Calculated properties

Pd5Ni [P4/mmm] by HSE → magnetic moment 0.5 μ_B/atom
Co2TeO3Cl2 [P21/m], sheet, 2 layers by r2SCAN+rVV10 → magnetic moment 0.8 μ_B/atom
Mn3PtS8 [R-3m], sheet, 2 layers by r2SCAN+rVV10 → magnetic moment 0.8 μ_B/atom
Zn2Cu2PdTi2 (10-11) [R-3m, No. 166], 7.2 Å film by GGA-PBEsol → magnetic moment 0.0 μ_B/atom
Zn2CuTa, (110) slab, about 8 Å thick, with Co for the outermost Cu by GGA-PBEsol → magnetic moment 0.1 μ_B/atom
NiMn2O8 [P-3, No. 147], 2D sheet, 2 layers by rVV10 → magnetic moment 0.2 μ_B/atom
MnZrBa2O6 [Fm-3m, No. 225] by r²SCAN (remark: not the ground state) → magnetic moment 0.3 μ_B/atom
Ag3Co4Ir (11-20) [P3m1, No. 156], 6.7 Å film by HSE → magnetic moment 1.1 μ_B/atom
IrK2Br6 [C2/m, No. 12] by r²SCAN → magnetic moment 0.1 μ_B/atom
TiZrMn4Se8 [P-1, No. 2] by r²SCAN → magnetic moment 1.4 μ_B/atom
Cu3Au-type Ni3Pt (311), 4.3 Å film by r²SCAN (remark: doubtful) → magnetic moment 0.8 μ_B/atom
V2TiHfO8, (100) slab, about 10 Å thick (on the ordered crystal's own axes) by GGA-PBEsol → magnetic moment 0.2 μ_B/atom
Fe2Si [P-3m1], (11-20) surface, 5.8 Å film by r²SCAN → magnetic moment 1.4 μ_B/atom
Pb2HfRuO6 [I4/m], (100) surface, 8.5 Å film by r²SCAN → magnetic moment 0.2 μ_B/atom
Al2Co3Ti2 (11-20) [R3m, No. 160], 4.1 Å film by r²SCAN (remark: doubtful) → magnetic moment 0.4 μ_B/atom
CoAu8 [I4/mmm] by r2SCAN+rVV10 (remark: not the ground state; doubtful: the run may have ended in a false, metastable or unconverged electronic or spin state) → magnetic moment 0.2 μ_B/atom